With HSE06-D3(BJ)//r2SCAN+rVV10, we obtain for the reaction O-H* + Si(nPr)Cl3 → O-SiCl3* + C3H8 (first ligand exchange) on amorphous SiO2 with 4.1 OH per nm² (1.45 nm² cell) (remark: r2SCAN+rVV10 missed its lab check on barriers; one patch of a glass that a learned potential made) an E_a from the adsorbed state of 2.15 eV, a transition-state energy relative to the separated reactants of 1.22 eV, a ΔE‡_rev (adsorbed products) of 3.03 eV and an overall reaction barrier, maximum energy rise from any state to a subsequent state, including product desorption of 2.15 eV.
Calculations on the etch step (*Si)2(*SiH)SiH + HF(g) + H2O(g) → (*Si)(*SiH)SiHF + *SiH + H2O(g) (HF breaking the Si-Si back bond, with H2O as the proton's relay) on mono-H-terminated Si(100)-(2×1) (one H bonded to each dimer atom) (surface unit cell of 1.18 nm²) with HSE06-D3(BJ)//r2SCAN+rVV10 (remark: r2SCAN+rVV10 missed its lab check on barriers) yield an E_a from the adsorbed state of 1.53 eV, a transition-state energy relative to the separated reactants of 0.85 eV and a barrier for the reverse step, starting from the adsorbed products of 1.49 eV.